Computed values

| Compound | Space group | Case | Method | Remark | Result |
|---|---|---|---|---|---|
| Ca2Rh3Cd | R-3m | - | HSE06 hybrid DFT | - | formation energy -0.4 eV/atom |
| ZnTlAlSeTe3 | P1, #1 | - | HSE06 hybrid DFT | - | volume 31 Å³/atom |
| CaIr2SiGe | I4mm | - | HSE12s | - | volume 17 Å³/atom |
| Cs2Na2Mg4SbAs3 | I4mm, #107 | under biaxial strain of -3.6% in the (001) plane | PET-OMAD-S (machine-learned potential) | - | energy relative to the unstrained cell 14.52 meV/atom; mean in-plane stress, positive in tension -2.273 GPa |
| Ba4RhAsCl2 | P2/m, #10 | - | optB86b-vdW | - | volume 34 Å³/atom |
| ScAl2Si | I4/mmm, #139 | - | HSE06 hybrid DFT | - | lowest optical phonon at the zone centre (negative if imaginary) 86.94 cm⁻¹ |
| Pb2SnSTe2 | P3m1, #156 | under biaxial strain of +0.8% in the (0001) plane | DFT (PBEsol) | - | lowest optical phonon at the zone centre (negative if imaginary) 17.46 cm⁻¹ |
| MgZnAl | F-43m, #216 | - | DFT (PBEsol) | - | volume 19 Å³/atom |
| Mg2CdHgSe4 | Pm, #6 | - | r2SCAN meta-GGA | - | electron effective mass 0.16 m_e |
| CdZnSnSe4 | I-4, #82 | - | r²SCAN+rVV10 | - | formation energy -0.6 eV/atom |
| TiCu2Si | F-43m | - | HSE06 hybrid DFT | without LO-TO splitting | highest zone-center phonon 311 cm-1 |
| La3Y3Zn3AlTl2 | Imm2 | - | HSE06 hybrid DFT | - | theoretical band gap 0.0 eV |
| Mg6La4LiAg | Fmm2, #42 | - | r2SCAN meta-GGA | - | formation energy -0.1 eV/atom |
| HgGa2S2Se2 | C2, #5 | - | DFT (PBEsol) | - | formation energy -0.5 eV/atom |
| In2Ga2TeSe5 | Cm, #8 | - | rVV10 | doubtful: the gap is so narrow that the bands may be inverted | hole mass (harmonic mean over directions) 0.737 m_e |
| Mo3Ag2Cu3 | Amm2, #38 | - | PET-MAD-S 1.6 (machine-learned potential) | - | formation energy 0.5 eV/atom |